Computed values

near-interface oxygen vacancy in a-SiO2/a-InGaZnO4, 1.2 Å into the amorphous InGaZnO4 from interface 2, at a site bonded to 3 In by HSE (remark: one site in one model; a metastable level; the glass itself may hold the carrier; includes a wider rearrangement of the stack; not converged with the cell's size; a lower structure may be missing; this method missed its lab check) => transition level above valence band of amorphous InGaZnO4 (+2/+1) 2.47 eV, transition level below conduction band of amorphous InGaZnO4 (+2/+1) 0.15 eV, transition level above valence band of amorphous SiO2 (+2/+1) 3.63 eV, transition level below conduction band of amorphous SiO2 (+2/+1) 3.84 eV
N-decorated O vacancy near the interface of amorphous Al2O3 on amorphous InGaZnO4, 6.4 Å into the amorphous InGaZnO4 from interface 1 by TASK (remark: one site in one model; includes a wider rearrangement of the stack; the same calculation in HSE06 missed its lab check) => transition level above valence band of amorphous InGaZnO4 (+2/-1) 1.33 eV
an O vacancy with added 2 H near the interface of amorphous HfO2 on amorphous InGaZnO4, 0.0 Å into the amorphous HfO2 from interface 1 by HSE (remark: one site in one model; one charge is only metastable; the passivant doesn't stay bonded at the defect; the defect moves or rebonds away from this site; includes a wider rearrangement of the stack; its depth differs with its charge; this method missed its lab check) => transition level above valence band of amorphous InGaZnO4 (+4/+3) 3.91 eV